Computed values

Crystal & Symmetry & System & Theory & Density of states within about 0.2 eV of the Fermi energy [states/eV per atom] \\
\hline
IrWO$_4$ & Cmmm & -1% (100) biaxial strain & LAK & 0.219 \\